With DFT (PBEsol), we obtain for polar orthorhombic (Pca21) Hf0.5Zr0.5O2 with Ga on 12.5% of the cation sites and Ta on 12.5% of the cation sites (stress-free, one quasi-random Hf12Zr12Ga4Ta4O64 cell, uniform polarization reversal through the tetragonal structure) (remark: not checked against measurements; the tetragonal structure is distorted) a switching barrier of 20.2 meV per formula unit, an energy of the reversed state relative to the start, with the dopants left in place of -8.2 meV per formula unit and a spontaneous polarization (half the charge switched along c) of 36.8 μC/cm².
Calculations on Gd–Ce co-doped polar o-phase ZrO2 (Pca2_1) with Gd on 6.25% and Ce on 3.12% of cation sites, compensated by vacancies on 1.56% of O sites (at zero stress, one Zr29Gd2CeO63 SQS realization, spatially uniform switching, roles of polar and spacer layers exchanged) with r2SCAN meta-GGA (remark: not checked against measurements) yield a switching barrier of 31.5 meV per formula unit, an energy of the reversed state relative to the start, with the dopants left in place of 20.2 meV per formula unit and a spontaneous polarization (half the charge switched along c) of 42.5 μC/cm².
Calculations on polar orthorhombic (Pca21) ZrO2 with Ti on 6.25% of the cation sites ((111) film at +3% biaxial strain, one quasi-random Zr30Ti2O64 cell, uniform polarization reversal through the tetragonal structure) with r2SCAN+rVV10 (remark: not checked against measurements; the polar phase is strongly distorted) yield a switching barrier of 21.7 meV per formula unit, an energy of the reversed state relative to the start, with the dopants left in place of 12.7 meV per formula unit, a spontaneous polarization (half the charge switched along c) of 38.0 μC/cm² and a spontaneous polarization (normal to the film) of 21.5 μC/cm².
With r2SCAN+rVV10, we obtain for polar orthorhombic (Pca21) Hf0.5Zr0.5O2 ((001) film at -1% biaxial strain, one quasi-random Hf16Zr16O64 cell, lowest unconstrained path found for polarization reversal in 32 formula units) (remark: not checked against measurements) a switching barrier of 33.2 meV per formula unit.
Calculations on V-doped polar orthorhombic (Pca2_1) ZrO2 with V on 12.5% of the cation sites and compensating vacancies on 3.12% of the cation sites (zero external stress, single Zr27V4O64 SQS cell, concerted ferroelectric switching via tetragonal geometry) with r2SCAN+rVV10 (remark: not checked against measurements; the tetragonal structure is distorted) yield a switching barrier of 70.3 meV per formula unit, an energy of the reversed state relative to the start, with the dopants left in place of 46.5 meV per formula unit and a spontaneous polarization (half the charge switched along c) of 38.3 μC/cm².
With DFT-LDA, we obtain for layer-ordered wurtzite AlN with Sc on 50% of cation sites, all in every second (0001) cation layer (stress-free conditions, Al24Sc24N48 computational cell, concerted polarization reversal of the whole cell via the layered hexagonal geometry) (remark: not checked against measurements) a switching barrier of 31.3 meV per formula unit and an energy of the reversed state relative to the start, with the dopants left in place of 0.0 meV per formula unit.
With r2SCAN meta-GGA, we obtain for polar orthorhombic (Pca21) ZrO2 with Al on 6.25% of the cation sites and compensating vacancies on 1.56% of the O sites ((001) film at -3% biaxial strain, one quasi-random Zr30Al2O63 cell, uniform polarization reversal with oxygen crossing the cation planes, through Pbcm) (remark: not checked against measurements) a switching barrier of 106.5 meV per formula unit, an energy of the reversed state relative to the start, with the dopants left in place of 17.1 meV per formula unit and a spontaneous polarization (half the charge switched along c) of 66.3 μC/cm².
Calculations on wurtzite-type GaN with indium substituted on 33.3% of the cation sites (biaxially strained (-3%) (0001) film, single Ga32In16N48 SQS, coherent polarization reversal through the layered hexagonal phase) with r2SCAN+rVV10 (remark: not checked against measurements) yield a switching barrier of 630.3 meV per formula unit, an energy of the reversed state relative to the start, with the dopants left in place of 0.2 meV per formula unit and a spontaneous polarization (half the charge switched along c) of 137.3 μC/cm².
With DFT-LDA, we obtain for polar orthorhombic HfO2 (space group 29) with a cation-site Ti fraction of 6.25% (stress-free, single Hf30Ti2O64 special quasirandom structure, lowest-barrier path found without constraints for polarization reversal in 32 formula units) (remark: not checked against measurements) a switching barrier of 55.5 meV per formula unit.
With DFT (PBEsol), we obtain for wurtzite-type AlN with lutetium substituted on 33.3% of the cation sites (biaxially strained (-1%) (0001) film, single Al32Lu16N48 SQS, coherent polarization reversal through the layered hexagonal phase) (remark: not checked against measurements) a switching barrier of 346.7 meV per formula unit, an energy of the reversed state relative to the start, with the dopants left in place of 2.1 meV per formula unit and a spontaneous polarization (half the charge switched along c) of 114.2 μC/cm².
With DFT-LDA, we obtain for wurtzite-type AlN with boron substituted on 2.08% of the cation sites (stress-free, single Al47BN48 special quasirandom structure, lowest-barrier path found without constraints for polarization reversal in 48 formula units) (remark: not checked against measurements) a switching barrier of 90.9 meV per formula unit.
Calculations on wurtzite-type Al0.67Sc0.33N with lanthanum substituted on 2.08% of the cation sites (0 GPa, one Al31Sc16LaN48 quasirandom supercell, spatially uniform +P to −P switching through P6_3/mmc) with DFT (PBEsol) (remark: not checked against measurements) yield a switching barrier of 76.4 meV per formula unit, an energy of the reversed state relative to the start, with the dopants left in place of 10.9 meV per formula unit and a spontaneous polarization (half the charge switched along c) of 107.5 μC/cm².
With r2SCAN+rVV10, we obtain for wurtzite AlN with Lu on 16.7% of the cation sites ((0001) film at +1% biaxial strain, one quasi-random Al40Lu8N48 cell, uniform polarization reversal through the layered hexagonal structure) (remark: not checked against measurements) a switching barrier of 312.9 meV per formula unit, an energy of the reversed state relative to the start, with the dopants left in place of 2.4 meV per formula unit and a spontaneous polarization (half the charge switched along c) of 116.5 μC/cm².
With HSE06 on r2SCAN+rVV10 geometries, we obtain for wurtzite-type AlN with lanthanum substituted on 16.7% of the cation sites ((0001) film, εxx = εyy = +2%, single SQS cell (Al40La8N48), lowest unconstrained switching pathway found, 48 f.u. switched) (remark: not checked against measurements) a switching barrier of 32.7 meV per formula unit.
With r2SCAN meta-GGA, we obtain for La–Ce co-doped polar o-phase ZrO2 (Pca2_1) with La on 6.25% and Ce on 3.12% of cation sites, compensated by vacancies on 1.56% of O sites (zero external stress, single Zr29La2CeO63 SQS cell, concerted ferroelectric switching via tetragonal geometry) (remark: not checked against measurements) a switching barrier of 33.8 meV per formula unit, an energy of the reversed state relative to the start, with the dopants left in place of 28.8 meV per formula unit and a spontaneous polarization (half the charge switched along c) of 42.5 μC/cm².
With r2SCAN+rVV10, we obtain for Pca2₁ ZrO2 with 6.25% Bi on cation sites, compensated by vacancies on 1.56% of O sites (at zero stress, one Zr30Bi2O63 SQS realization, spatially uniform switching, roles of polar and spacer layers exchanged) (remark: not checked against measurements) a switching barrier of 41.4 meV per formula unit, an energy of the reversed state relative to the start, with the dopants left in place of 26.3 meV per formula unit and a spontaneous polarization (half the charge switched along c) of 46.7 μC/cm².
Calculations on Pca2₁ ZrO2 with 6.25% Y on cation sites, compensated by vacancies on 1.56% of O sites (Zr30Y2O63 SQS (one configuration), (001) film strained biaxially by -3%, collective polarization reversal, anions crossing the cation planes, Pbcm-mediated) with r2SCAN+rVV10 (remark: not checked against measurements) yield a switching barrier of 102.5 meV per formula unit, an energy of the reversed state relative to the start, with the dopants left in place of 1.8 meV per formula unit and a spontaneous polarization (half the charge switched along c) of 65.1 μC/cm².
With HSE06 on r2SCAN+rVV10 geometries, we obtain for the polar o-phase of HfO2 (Pca2₁) ((011) film, in-plane biaxial strain +1%, best (lowest) unconstrained path found for reversing P in 32 f.u.) (remark: not checked against measurements; the saddle is unconfirmed) a switching barrier of 42.3 meV per formula unit.
Calculations on Pca2₁ Hf0.5Zr0.5O2 with 6.25% La on cation sites, compensated by vacancies on 1.56% of O sites (Hf15Zr15La2O63 SQS (one configuration), (111) film strained biaxially by 0%, collective polarization reversal, anions crossing the cation planes, Pbcm-mediated) with DFT-LDA (remark: not checked against measurements) yield a switching barrier of 137.0 meV per formula unit, an energy of the reversed state relative to the start, with the dopants left in place of 4.6 meV per formula unit and a spontaneous polarization (half the charge switched along c) of 65.4 μC/cm².
With r2SCAN+rVV10, we obtain for wurtzite AlN:B with 25% cation substitution and B columns running along the c axis (unstressed, Al36B12N48 simulation cell, polarization switching of 48 f.u. along the lowest unconstrained path identified) (remark: not checked against measurements) a switching barrier of 86.9 meV per formula unit.
Calculations on polar orthorhombic ZrO2 (space group 29) with a cation-site Ti fraction of 12.5% (zero external stress, single Zr28Ti4O64 SQS cell, concerted ferroelectric switching via tetragonal geometry) with r2SCAN+rVV10 (remark: not checked against measurements) yield a switching barrier of 37.5 meV per formula unit, an energy of the reversed state relative to the start, with the dopants left in place of 3.7 meV per formula unit and a spontaneous polarization (half the charge switched along c) of 52.1 μC/cm².
With r2SCAN+rVV10, we obtain for Pca2₁ ZrO2 with 3.12% Ca on cation sites, compensated by vacancies on 1.56% of O sites (zero external stress, single Zr31CaO63 SQS cell, concerted ferroelectric switching via tetragonal geometry) (remark: not checked against measurements) a switching barrier of 31.4 meV per formula unit, an energy of the reversed state relative to the start, with the dopants left in place of 14.0 meV per formula unit and a spontaneous polarization (half the charge switched along c) of 48.4 μC/cm².
Calculations on Pca2₁ HfO2 with 3.12% Ba on cation sites, compensated by vacancies on 1.56% of O sites ((111) thin film, in-plane biaxial strain -1%, one Hf31BaO63 quasirandom supercell, homogeneous ferroelectric switching with the path passing through the tetragonal polymorph) with r2SCAN meta-GGA (remark: not checked against measurements) yield a switching barrier of 81.0 meV per formula unit, an energy of the reversed state relative to the start, with the dopants left in place of 60.8 meV per formula unit and a spontaneous polarization (half the charge switched along c) of 49.1 μC/cm².
Calculations on wurtzite-type ZnO with magnesium substituted on 50% of the cation sites ((0001) film, εxx = εyy = 0%, single SQS cell (Zn24Mg24O48), lowest unconstrained switching pathway found, 48 f.u. switched) with DFT (PBEsol) (remark: not checked against measurements) yield a switching barrier of 52.6 meV per formula unit.